According to r2SCAN, the neutral Ni vacancy (site 1 of 2) in TaNi6Zn (space group P-6m2, No. 187) (periodic cell with 24 atoms) (remark: doubtful: the average over energy may be far from the value at the Fermi level itself, and can even change the other way) has a mean density of states in a window of roughly ±0.4 eV centred on EF of 0.750 states/eV per atom. According to WC, Zr6AuBi2 (space group P31m, No. 157) has a mean density of states in a window of roughly ±0.4 eV centred on EF of 0.777 states/eV per atom. According to MS-B86bl, vanadium-site Nb in TiV2Si6 (space group C222, No. 21) (site fraction 1/8) has a mean density of states in a window of roughly ±0.4 eV centred on EF of 0.348 states/eV per atom. According to r²SCAN+SOC, Y4Zn3In (space group R-3m, No. 166) has a mean density of states in a window of roughly ±0.4 eV centred on EF of 0.695 states/eV per atom. At the rSCAN level, a neutral Ge-on-Sn antisite in SnPtGe (space group F-43m, No. 216) (periodic cell with 24 atoms) shows a mean density of states in a window of roughly ±0.4 eV centred on EF of 0.366 states/eV per atom. At the HSE06 level, CsRbCd2Sb2 (space group P4mm) shows a mean density of states in a window of roughly ±0.4 eV centred on EF of 0.084 states/eV per atom. According to HSE06, Rb substituting for Ba in Ba2Pt6GaGe (space group R-3m) (1 in 6) has a mean density of states in a window of roughly ±0.4 eV centred on EF of 0.295 states/eV per atom. According to PBEsol, SnGeSi3 (space group C2/m, No. 12) has a mean density of states in a window of roughly ±0.4 eV centred on EF of 0.091 states/eV per atom. According to r2SCAN, the neutral Sr vacancy in SrHfB2C2 (space group P-3m1, No. 164) (periodic cell with 24 atoms) has a mean density of states in a window of roughly ±0.4 eV centred on EF of 0.227 states/eV per atom. At the HSE06 level, neutral H in an interstitial position in Nb2Pt9Au (space group P4/mmm, No. 123) (periodic cell with 24 atoms) shows a mean density of states in a window of roughly ±0.4 eV centred on EF of 0.230 states/eV per atom. At the r2SCAN level, Pt-site Co in MnPtCu2 (space group P4/mmm, No. 123) (site fraction 1/8) shows a mean density of states in a window of roughly ±0.4 eV centred on EF of 0.279 states/eV per atom, a spin polarisation of the electronic states near the Fermi level of -14.42 %, a total spin moment per cell of 37.81 Bohr magnetons and a largest local magnetic moment (spin contribution) of 4.139 Bohr magnetons. At the PBEsol level, vanadium-site Cd (12-fold site) in V3B2 (space group P4/mbm, No. 127) (site fraction 1/18) shows a mean density of states in a window of roughly ±0.4 eV centred on EF of 0.428 states/eV per atom. According to HSE06, a neutral La-on-Al antisite in La2RhAl4Ge2 (space group C2/m, No. 12) (periodic cell with 36 atoms) has a mean density of states in a window of roughly ±0.4 eV centred on EF of 0.322 states/eV per atom. According to r2SCAN, a neutral Al-on-Mo antisite in MoIr5Al4 (space group P4/mmm, No. 123) (periodic cell with 40 atoms) has a mean density of states in a window of roughly ±0.4 eV centred on EF of 0.267 states/eV per atom. At the TM level, Co2PdNi2 (space group R3m) shows a mean density of states in a window of roughly ±0.4 eV centred on EF of 1.121 states/eV per atom, a spin polarisation of the electronic states near the Fermi level of -69.06 % and a largest local magnetic moment (spin contribution) of 1.831 Bohr magnetons. At the TASK level, the neutral vanadium vacancy in VMoP2 (space group P-3m1, No. 164) (periodic cell with 36 atoms) shows a mean density of states in a window of roughly ±0.4 eV centred on EF of 0.439 states/eV per atom. At the PBEsol level, Ir2CuZn5 (space group I4/mmm, No. 139) (remark: doubtful) shows a mean density of states in a window of roughly ±0.4 eV centred on EF of 0.343 states/eV per atom. According to HSEsol, N-site C (site 4 of 4) in TiMo7N8 (space group P-6m2, No. 187) (3.12% C-doped) has a mean density of states in a window of roughly ±0.4 eV centred on EF of 0.341 states/eV per atom. According to TM, the neutral Ga vacancy in GaAl5 (space group P-3m1, No. 164) (periodic cell with 24 atoms) has a mean density of states in a window of roughly ±0.4 eV centred on EF of 0.399 states/eV per atom. At the r2SCAN level, O-site Se (next to 2 Ta) in Sr2TaNb4O9 (space group P4/mmm, No. 123) (site fraction 1/18) shows a mean density of states in a window of roughly ±0.4 eV centred on EF of 0.212 states/eV per atom. At the PBEsol level, the neutral Y vacancy in Sr2YS3 (space group P-3m1, No. 164) (periodic cell with 24 atoms) shows a mean density of states in a window of roughly ±0.4 eV centred on EF of 0.165 states/eV per atom. At the PBEsol level, Ti-site W (site 3 of 3) in Ti5CrN6 (space group C2/m, No. 12) (site fraction 1/15) (remark: not the ground state) shows a mean density of states in a window of roughly ±0.4 eV centred on EF of 0.481 states/eV per atom, a spin polarisation of the electronic states near the Fermi level of 7.97 %, a total spin moment per cell of 6.071 Bohr magnetons and a largest local magnetic moment (spin contribution) of 1.820 Bohr magnetons. According to r²SCAN+rVV10, YNi4As2 (space group P42/mnm, No. 136) has a mean density of states in a window of roughly ±0.4 eV centred on EF of 0.733 states/eV per atom. According to r2SCAN, Rh-site Ni (site 2 of 2) in VRh6Al (space group P4/mmm, No. 123) (site fraction 1/24) has a mean density of states in a window of roughly ±0.4 eV centred on EF of 0.777 states/eV per atom. According to MVS, N-site O (site 3 of 3) in Ti4CrN5 (space group R-3m, No. 166) (6.67% O-doped) has a mean density of states in a window of roughly ±0.4 eV centred on EF of 0.387 states/eV per atom, a spin polarisation of the electronic states near the Fermi level of -3.93 %, a total spin moment per cell of 7.134 Bohr magnetons and a largest local magnetic moment (spin contribution) of 2.691 Bohr magnetons. According to r²SCAN+SOC, Pb substituting for In (next to 6 Cu and 6 In) in CuIn (space group C2/m) (1 in 15) has a mean density of states in a window of roughly ±0.4 eV centred on EF of 0.255 states/eV per atom. At the r²SCAN+SOC level, a neutral Pd-on-Sb antisite (site 2 of 3) in Sr2CaPd3Sb4 (space group P-4m2, No. 115) (periodic cell with 30 atoms) shows a mean density of states in a window of roughly ±0.4 eV centred on EF of 0.426 states/eV per atom. According to PBEsol, Pt5Cu4 (space group P1, No. 1) has a mean density of states in a window of roughly ±0.4 eV centred on EF of 0.813 states/eV per atom. According to PBEsol, a neutral Mg vacancy (site 3 of 3) in Mg5Pt3 (space group P-1) (32-atom cell) has a mean density of states in a window of roughly ±0.4 eV centred on EF of 0.338 states/eV per atom. At the PBEsol level, Hf-site Bi (site 2 of 4) in Hf4Ti3C2N5 (space group R3m, No. 160) (25% Bi-doped) shows a mean density of states in a window of roughly ±0.4 eV centred on EF of 0.258 states/eV per atom. At the r²SCAN+rVV10+SOC level, a neutral C vacancy in Ta2Nb4CN5 (space group P-6m2) (48-atom cell) shows a mean density of states in a window of roughly ±0.4 eV centred on EF of 0.225 states/eV per atom. At the r2SCAN level, Li-site Na in LiRuO3 (space group R-3c, No. 167) (site fraction 1/8) (remark: doubtful: a missing or small moment may come from starting with too little spin, or none) shows a mean density of states in a window of roughly ±0.4 eV centred on EF of 0.613 states/eV per atom.